Crystal	Space group	Case	Method	Remark	Isotropic hyperfine coupling constant of ⁶⁷Zn [MHz]	⁶⁷Zn dipolar hyperfine coupling T (A∥ = a_iso + 2T) [MHz]
wurtzite ZnO	-	Zn-site K, charge 0, spin 1/2, about Cs symmetry, nucleus: Zn with 4 O at 1.95 to 1.98 Å, 3.32 Å from the atom with the most spin	DD-PBE0 on HSE06 geometries	the isotropic part lacks core polarization	-2.48	0.10
bixbyite In2O3	-	In-site Zn next to O-site N, charge -1, spin 1/2, on the In site with 6 O at a mean 2.19 Å, about C1 symmetry, nucleus: Zn with 5 O at 2.01 to 2.22 Å, part of the defect, 2.63 Å from the atom with the most spin	HSE06	the isotropic part lacks core polarization	-12.8	1.82
cubic Y2O3	-	Y-site Zn, charge 0, spin 1/2, on the Y site with 6 O at a mean 2.28 Å, about C1 symmetry, nucleus: Zn with 4 O at 2.00 to 2.21 Å, part of the defect, 2.86 Å from the atom with the most spin	r2SCAN on HSE06 geometries	a lower, rearranged state exists; the isotropic part lacks core polarization	-10.9	0.88
α-Al2O3	R-3c	Al-site Zr next to Al-site Zn, charge +1, spin 1/2, about C1 symmetry, nucleus: Zn with 5 O at 1.88 to 2.23 Å, part of the defect, 2.41 Å from the atom with the most spin	r2SCAN on HSE06 geometries	the isotropic part lacks core polarization	-18.6	5.14
hexagonal GaN	-	Ga-site Zn next to N-site F, charge 0, spin 1/2, about C1 symmetry, nucleus: Zn with 3 N at 1.96 to 1.98 Å and 1 F at 2.20 Å, part of the defect, 3.43 Å from the atom with the most spin	DD-PBE0 on HSE06 geometries	this charge is never the stable one; the isotropic part lacks core polarization	2.91	1.37
wurtzite AlN	-	Al-site Zn next to Al-site Mg, charge 0, spin 1, about Cs symmetry, nucleus: Zn with 4 N at 1.93 to 2.13 Å, part of the defect, 2.06 Å from the atom with the most spin	r2SCAN on HSE06 geometries	the isotropic part lacks core polarization	-51.8	3.89
zinc-blende GaAs	F-43m	Zn on Ga's site next to a vacancy of As, charge -1, spin 1/2, about Cs symmetry, nucleus: Zn with 3 As at 2.39 to 2.40 Å, part of the defect, 4.12 Å from the atom with the most spin	PBEsol on HSE06 geometries	this charge is never the stable one; the isotropic part lacks core polarization	0.01	0.07
monoclinic Ga2O3	-	Ga-site Zn next to Ga-site Mg, charge -1, spin 1/2, on the Ga site with 4 O at a mean 1.84 Å and the Ga site with 6 O at a mean 2.00 Å, about C1 symmetry, nucleus: Zn with 4 O at 1.89 to 1.99 Å, part of the defect, 1.99 Å from the atom with the most spin	HSE06	the isotropic part lacks core polarization	-12.9	-1.56
HfZrO4	Pc	Hf-site Zn, polar orthorhombic phase, Hf and Zr in alternate (001) planes, charge -1, spin 1/2, about C1 symmetry, nucleus: Zn with 6 O at 2.09 to 2.26 Å, part of the defect, 2.09 Å from the atom with the most spin	HSE06	this charge is never the stable one; the isotropic part lacks core polarization	-14.5	0.58